DFT results

rVV10 predicts that Co1 Ge1 Ti1 (P-62m) has a degree of spin polarisation around E_F of 13.74 % and a highest spin magnetic moment among all atomic sites of 0.281 Bohr magnetons. r2SCAN meta-GGA gives Hf1 In6 Sc4 Ti1 (I4/mmm) (biaxially strained by +0.75% in the (001) plane) a degree of spin polarisation around E_F of 18.13 % and a highest spin magnetic moment among all atomic sites of 0.942 Bohr magnetons. HSE06 hybrid DFT predicts that Ni2PtAu9 (C2/m) (remark: doubtful) has a degree of spin polarisation around E_F of -7.66 % and a highest spin magnetic moment among all atomic sites of 1.029 Bohr magnetons. r2SCAN meta-GGA predicts that Ir1 O4 W1 (I41md) has a degree of spin polarisation around E_F of 83.24 %. HSE06 hybrid DFT predicts that Mn2CoSn (F-43m) (+2% biaxial strain in the (111) plane, other dimensions held) (remark: doubtful: the run may have ended in a false, metastable or unconverged electronic or spin state) has a degree of spin polarisation around E_F of -65.32 % and a highest spin magnetic moment among all atomic sites of 4.104 Bohr magnetons. r2SCAN meta-GGA gives Tl2VF6 (Fm-3m) (+0.8% uniaxial strain along [111]) a degree of spin polarisation around E_F of 100 % and a tension-positive uniaxial stress of 0.092 GPa. HSE06 hybrid DFT gives Fe1 Ir7 (Fm-3m) (at p = 10 GPa) (remark: not the ground state) a degree of spin polarisation around E_F of -5.61 % and a highest spin magnetic moment among all atomic sites of 3.708 Bohr magnetons. rev-vdW-DF2+U predicts that Er1 Fe2 Si2 (I4/mmm) (biaxially strained by +2% in the (001) plane) has a degree of spin polarisation around E_F of -47.08 % and a highest spin magnetic moment among all atomic sites of 2.350 Bohr magnetons.